First-principles data

formula & system & method & zero-point energy correction [eV] \\
\hline
gaseous ZnHEt & name: ethylhydridozinc & ωB97X-D3(BJ) & 1.931 \\
gaseous ReS3⁻ & singlet, anion of: rhenium trisulfide & ωB97X-D3(BJ) & 0.129 \\